Computed values

r²SCAN gives Pt8Si2B (space group C2/m) a volume-specific absorption cross-section σ_abs/V of a small sphere in H₂O (400–700 nm) of 16 μm²/μm³ and a volume-specific absorption cross-section σ_abs/V of a small sphere in H₂O (700–1350 nm) of 4.8 μm²/μm³.
r²SCAN gives Pt4Ba3As4 (space group Immm) a volume-specific absorption cross-section σ_abs/V of a small sphere in H₂O (400–700 nm) of 22 μm²/μm³ and a volume-specific absorption cross-section σ_abs/V of a small sphere in H₂O (700–1350 nm) of 7.8 μm²/μm³.
r²SCAN predicts that LaScZn4 (space group P6/mmm) has a volume-specific absorption cross-section σ_abs/V of a small sphere in H₂O (400–700 nm) of 22 μm²/μm³ and a volume-specific absorption cross-section σ_abs/V of a small sphere in H₂O (700–1350 nm) of 7.3 μm²/μm³.
r²SCAN gives CaRh2Zn2 (space group P4/mbm) a volume-specific absorption cross-section σ_abs/V of a small sphere in H₂O (400–700 nm) of 19 μm²/μm³ and a volume-specific absorption cross-section σ_abs/V of a small sphere in H₂O (700–1350 nm) of 6.2 μm²/μm³.
r²SCAN gives Ti2IrPdAl2 (space group P-6m2) a volume-specific absorption cross-section σ_abs/V of a small sphere in H₂O (400–700 nm) of 16 μm²/μm³ and a volume-specific absorption cross-section σ_abs/V of a small sphere in H₂O (700–1350 nm) of 5.0 μm²/μm³.
r²SCAN predicts that NiRh2S4 (space group Imma) has a volume-specific absorption cross-section σ_abs/V of a small sphere in H₂O (400–700 nm) of 18 μm²/μm³ and a volume-specific absorption cross-section σ_abs/V of a small sphere in H₂O (700–1350 nm) of 6.5 μm²/μm³.
r²SCAN gives In2PtMg (space group Cmcm) a volume-specific absorption cross-section σ_abs/V of a small sphere in H₂O (400–700 nm) of 15 μm²/μm³ and a volume-specific absorption cross-section σ_abs/V of a small sphere in H₂O (700–1350 nm) of 4.8 μm²/μm³.
r²SCAN predicts that RhY6Se3S2 (space group C2/m) has a volume-specific absorption cross-section σ_abs/V of a small sphere in H₂O (400–700 nm) of 25 μm²/μm³ and a volume-specific absorption cross-section σ_abs/V of a small sphere in H₂O (700–1350 nm) of 12 μm²/μm³.
r²SCAN gives Ti4N3 (space group Cmmm) a volume-specific absorption cross-section σ_abs/V of a small sphere in H₂O (400–700 nm) of 19 μm²/μm³ and a volume-specific absorption cross-section σ_abs/V of a small sphere in H₂O (700–1350 nm) of 4.5 μm²/μm³.
r²SCAN gives VTaC2 (space group R-3m) a volume-specific absorption cross-section σ_abs/V of a small sphere in H₂O (400–700 nm) of 15 μm²/μm³ and a volume-specific absorption cross-section σ_abs/V of a small sphere in H₂O (700–1350 nm) of 5.4 μm²/μm³.
r²SCAN predicts that La3CO2 (space group P-3m1) has a volume-specific absorption cross-section σ_abs/V of a small sphere in H₂O (400–700 nm) of 14 μm²/μm³ and a volume-specific absorption cross-section σ_abs/V of a small sphere in H₂O (700–1350 nm) of 21 μm²/μm³.
r²SCAN gives ZnAuScY (space group F-43m) a volume-specific absorption cross-section σ_abs/V of a small sphere in H₂O (400–700 nm) of 21 μm²/μm³ and a volume-specific absorption cross-section σ_abs/V of a small sphere in H₂O (700–1350 nm) of 9.5 μm²/μm³.